Simulation summary

Task: estimate the transition-state theory on r2SCAN-D4//PBE0-D3(BJ) result for the gas-phase reaction Zr(OiPr)4 + NH3 → Zr(NH2)(OiPr)3 + iPrOH (remark: not checked against measurements; the saddle lies below the separated products; the barrier from the reactants' complex may be much higher).
Answer: log10 of the pseudo-first-order rate coefficient (s⁻¹) at 200 °C under 100 Pa of the co-reactant -2.8, log10 of the pseudo-first-order rate coefficient (s⁻¹) at 300 °C under 100 Pa of the co-reactant -2.1 and log10 of the pseudo-first-order rate coefficient (s⁻¹) at 400 °C under 100 Pa of the co-reactant -1.7

Task: estimate the r2SCAN result for substitutional La on the C site (LaC) in 4H-SiC (Wyckoff 2b site, 4-fold coordinated by Si, mean neighbour distance 1.88 Å) (remark: this charge state isn't settled).
Answer: nearest-neighbor La-Si distance (charge state +1) 2.61 Å and off-center distance of the La dopant, charge state +1 0.67 Å

Q: What does RPBE//rev-vdW-DF2 give for C-adatom-covered ε-TaN(10-11) (N-terminated) (1.12 nm² of surface per periodic cell) (remark: not checked against measurements; lies above a mixture of thinner and denser layers in rev-vdW-DF2)?
A: The adsorbate formation energy averaged over the layer, 4.5 nm⁻², with chemical potentials set by CH4(g) and H2(g) is 2.54 eV and the adsorbate formation energy averaged over the layer, 5.4 nm⁻², with chemical potentials set by CH4(g) and H2(g) is 2.71 eV.

Q: What does HISS give for interstitial O2 in a-InGaZnO with In:Ga:Zn = 3:1:2 (site beside a cavity, triplet O2 when q = 0, no metal–O bond at either end) (remark: a learned potential made the glass; not checked against measurements, and a related check on crystals missed; one site in one model; includes a lasting rearrangement of the glass)?
A: The effective correlation energy U is -0.82 eV.

Task: estimate the HSE06 result for CuMg4Y (space group Cmmm) (r2SCAN-optimized geometry with lattice parameters c < a < b).
Answer: ballistic conductance per unit area across the (001) plane 0.461 ×10¹⁵ S/m², ballistic conductance per unit area across the (100) plane 0.312 ×10¹⁵ S/m², ballistic conductance per unit area across the (010) plane 0.297 ×10¹⁵ S/m², ballistic conductance per unit area across the (110) plane 0.310 ×10¹⁵ S/m², ballistic conductance per unit area across the (101) plane 0.467 ×10¹⁵ S/m² and ballistic conductance per unit area across the (011) plane 0.463 ×10¹⁵ S/m²

Q: What does r2SCAN give for interstitially incorporated Sb in amorphous InGaZnO4 (charge state +5, averaged over the lowest-energy site in each cell) (remark: a learned potential made the glass)?
A: The QB(Sb) is 3.03 e and the total spin moment of the cell is 0 μB.

Task: estimate the RPBE result for an ordered alloy with Mg on 1 of 16 Ge sites in Ge (space group Fd-3m) (neutral Ge15Mg cell of symmetry F-43m, in shear on (111) along [11-2], other stresses relaxed).
Answer: true stress in shear at 21% strain 3.52 GPa, true stress in shear at 24.5% strain 3.66 GPa, true stress in shear at 28% strain 3.60 GPa and true stress in shear at 31.5% strain 3.40 GPa

Q: What does PBEsol give for Lu- and Ta-codoped o-HfO2 (Pca2₁), Lu at 3.12% and Ta at 3.12% of the cation sublattice (zero stress, single Hf30LuTaO64 SQS, homogeneous polarization switching via Pbcm, O ions crossing the cation planes) (remark: not checked against measurements)?
A: The energy of the polarization-reversed state with respect to the starting state, for a fixed dopant arrangement is 0.1 meV per formula unit and the c-axis spontaneous polarization, half the polarization change on switching is 67.8 μC cm⁻².

Q: What does scalar-relativistic r2SCAN give for an isolated pair of neutral Si and Pd atoms (lowest electronic state found, the interaction energy over the bare nuclei's repulsion) (remark: not checked against measurements)?
A: The V(r)/[Z₁Z₂e²/(4πε₀r)] at a separation of 1.1 Å is 0.00696, the V(r)/[Z₁Z₂e²/(4πε₀r)] at a separation of 1.2 Å is 0.00452, the V(r)/[Z₁Z₂e²/(4πε₀r)] at a separation of 1.3 Å is 0.00285, the V(r)/[Z₁Z₂e²/(4πε₀r)] at a separation of 1.4 Å is 0.00169, the V(r)/[Z₁Z₂e²/(4πε₀r)] at a separation of 1.5 Å is 0.000851 and the V(r)/[Z₁Z₂e²/(4πε₀r)] at a separation of 1.6 Å is 0.000259.

Q: What does PBE0-D3(BJ)//ωB97X-D3(BJ) give for gaseous Co(SiCl3)(CO)3 (name: tricarbonyl(trichlorosilyl)cobalt) (remark: not checked against measurements)?
A: The vertical electron affinity EA_v is 1.28 eV.

Q: What does transition-state theory on RPBE//r2SCAN+rVV10 give for the reaction O-H* + O-ZnEt* → (O)2Zn* + C2H6 (later ligand exchange; following O-H* + ZnEt2 → O-ZnEt* + C2H6; the grafted Zn is bonded to two O of the surface) on amorphous InGaZnO4 with 6.9 OH per nm² (1.16 nm² cell) (remark: r2SCAN+rVV10 missed its lab check on barriers; a higher saddle may lie on the way; may be largely strain; one patch of a glass that a learned potential made)?
A: The base-10 logarithm of the barrier-crossing rate constant in s⁻¹ at 100 °C is -9.2, the base-10 logarithm of the barrier-crossing rate constant in s⁻¹ at 200 °C is -4.6, the base-10 logarithm of the barrier-crossing rate constant in s⁻¹ at 300 °C is -1.6 and the base-10 logarithm of the barrier-crossing rate constant in s⁻¹ at 400 °C is 0.5.

Task: estimate the HSE06 ΔSCF on r2SCAN geometries result for the Ge-In pair (GeSi–InSi) in c-Si (charge -1, atom: Ge with 3 Si at 2.37 Å and 1 In at 2.55 Å, part of the defect) (remark: such values missed their lab check; one k-point can split like atoms by about 0.3 eV).
Answer: Ge 2p core-level shift with respect to Ge_Si in the 0 charge state -0.76 eV

Q: What does rev-vdW-DF2 give for tricarbonyl(1,3-cyclohexadiene)ruthenium adsorbed on Ru(0001), with a quarter layer of O in hcp hollows (2×2) (intact molecule, surface coverage 0.99 nm^-2) (remark: not checked against measurements)?
A: The adsorption energy (negative if bound) is -3.28 eV.

Task: estimate the HSE06 result for Zr on In's site in In3AlAs4 (space group P-43m) (an ordered alloy) (remark: this method missed its lab check).
Answer: highest thermodynamically stable charge state 1 e and minimum stable charge state 0.00 e

Task: estimate the LC-ωPBE-D3(BJ)/SMD//B3LYP-D4 result for Si–Ge bond cleavage in SiH(GeH3)(OH)-GeH3 (a cluster model of SiGe) by F⁻ in aqueous solution (associative pathway, 3 additional explicit waters, etchant concentration 1 mol/L) (remark: this method missed its lab check).
Answer: ΔGPC relative to isolated reactants (T = 25 °C) -36.3 kJ/mol

Task: estimate the LAK on r2SCAN geometries result for an In atom (bonded to 6 O at 2.06 to 2.61 Å) in In-Ga-Zn oxide (amorphous, 5:1:3 metal atomic ratio) (pristine structure from quench run 3) (remark: such values missed their lab check, which had only other elements; a learned potential made the glass).
Answer: ¹¹⁵In quadrupolar coupling constant C_Q -272 MHz

Task: estimate the HISS result for one N atom replacing one O atom in a-In2O3 (4-fold O site, pre-defect In–O distances 2.17/2.18/2.29/2.37 Å) (remark: a learned potential made the glass; not checked against measurements, and a related check on crystals missed; one site in one model).
Answer: O vacancy filling energy relative to ½N2 (q = +2 empty, q = -1 filled, EF at the CBM, negative if exothermic) 2.41 eV

Q: What does RPBE on rescaled rev-vdW-DF2 geometries give for Ti in place of one Si atom 4.4 Å below the Si-terminated tetragonal MoSi2(112) surface (remark: the same calculation in rev-vdW-DF2 missed its lab check on pure metals)?
A: The substitutional formation energy E_form (Ti supplied by solid titanium, Si removed to solid silicon) is 0.62 eV.

Q: What does r2SCAN+rVV10//rev-vdW-DF2 give for loss of one I atom from adsorbed AlI4 to the surface, forming AlI3* and I*, on Al-terminated Al3Ta(110) (remark: the same calculation in rev-vdW-DF2 missed its lab check; a bond is so stretched that an adsorbate may be little more than its pieces)?
A: The forward activation barrier from the adsorbed reactant is 0.04 eV.

Task: estimate the B3LYP-D4/C-PCM result for the third intermediate in the aqueous cleavage of the Ga-O bond of Ga(OH)2(H2O)-OGa(OH)2(H2O) (a cluster model of Ga2O3) by HO2⁻ (keeping its O-O bond) (3 further explicit waters, etchant at 1 mol/L, a path on which the metal first binds the new group; at this point: with the bond whole and a new group other than water on the metal).
Answer: distance between the central Ga and the leaving O 1.902 Å

Task: estimate the r2SCAN result for SiO2 (space group P3121) (α-quartz structure, in shear on (11-20) along [0001], other stresses relaxed) (remark: the indices depend on the axes' setting, which may be turned 180° about c from the usual one).
Answer: length of the most stretched Si–O bond at 0% shear strain 1.613 Å, length of the most stretched Si–O bond at 1.4% shear strain 1.614 Å, length of the most stretched Si–O bond at 3.5% shear strain 1.617 Å, length of the most stretched Si–O bond at 7% shear strain 1.622 Å, length of the most stretched Si–O bond at 8.8% shear strain 1.624 Å and length of the most stretched Si–O bond at 9.6% shear strain 1.625 Å

Task: estimate the PBE0-D3(BJ)//ωB97X-D3(BJ) result for the gas-phase addition pathway from MoOF4 + BH3 to MoH(BH2O)F4 (remark: not checked against measurements).
Answer: 298 K enthalpy of the transition structure for elementary step 2 of 2 on the singlet PES relative to infinitely separated reactants 18.7 kJ/mol

Task: estimate the r2SCAN+rVV10 result for the reaction Hf(CH3)2* + 2 F* → Hf vacancy + HfF2(CH3)2(g) at a top Hf atom (originally bonded to 6 F) on HfF4 (100) surface (simulation cell with a 1.52 nm² cross-section parallel to the surface) (remark: not checked against measurements).
Answer: energy required for desorption of the etch product 3.37 eV

Task: estimate the HSE06 ΔSCF on r2SCAN geometries result for a Ga atom (neighbours O at 1.79, 1.85, 1.90 and 1.93 Å; nearest metal Ga at 2.71 Å; 3.42 Å from the defect) at an O vacancy (charge +2; the missing O was bonded to 3 Ga; nearest metals Ga at 1.8 Å, Ga at 2.2 Å, Ga at 2.4 Å, Ga at 2.4 Å and Ga at 3.2 Å) in amorphous Ga2O3 (a-Ga2O3) (remark: not checked against measurements; a learned potential made the glass; includes a lasting rearrangement of the glass; without the cell's charged background, about 0.2 eV higher per unit of positive charge).
Answer: EB(Ga 2p) − ⟨EB(Ga 2p, defect-free film)⟩ 0.41 eV